Computed values

WC gives AlSiCN (P3m1) (remark: doubtful: it includes the strain energy of another functional's geometry) an E_form of -0.83 eV per atom.
SOGGA predicts that TaW₃ (Immm) (remark: doubtful: it includes the strain energy of another functional's geometry) has an E_form of -0.08 eV per atom.
r2SCAN+rVV10 predicts that WRu₃CoSi₅ (P4mm) has an E_form of -0.40 eV per atom.
HSE06 gives Pb₄SnSSe₄ (C2/m) (remark: doubtful: it includes the strain energy of another functional's geometry) an E_form of -0.55 eV per atom.
PET-OMAD-S (machine-learned potential) gives PtZnIn (F-43m) an E_form of -0.35 eV per atom.
r2SCAN+D3(BJ)+SOC predicts that Ti3Pd3Ge2Si (P-62m) (remark: doubtful: it includes the strain energy of another functional's geometry) has an E_form of -0.79 eV per atom.
PET-MAD-S 1.6 (machine-learned potential) gives Sn3Sb2Se6 (P-31m) an E_form of -0.29 eV per atom.
r2SCAN+rVV10 gives NiTaO4 (I41md) an E_form of -2.24 eV per atom.
PBEsol predicts that Ra₂TeH₂ (I4/mmm) has an E_form of -0.94 eV per atom.
MS1 gives an atomically thin sheet of Hf₂TiSe₆ (P-31m) (1-layer) (remark: doubtful: it includes the strain energy of another functional's geometry) an E_form of -1.29 eV per atom.
PBEsol predicts that CaPb₃Cu₄As₄F₄ (I4mm) has an E_form of -1.05 eV per atom.
HSE06 gives RbVCl6 (C2/m) (remark: doubtful: it includes the strain energy of another functional's geometry) an E_form of -1.28 eV per atom.
PET-OMat-S+D3(BJ) (machine-learned potential) gives SrCaGe (F-43m) an E_form of -0.57 eV per atom.
MACE-MPA-0 (machine-learned potential) predicts that TiNbVIr (F-43m) has an E_form of -0.46 eV per atom.
PET-OMat-S (machine-learned potential) gives CaMgSb (I4/mmm) an E_form of -0.71 eV per atom.
r2SCAN predicts that Hf4Ag3PdCu4 (I4mm) has an E_form of -0.15 eV per atom.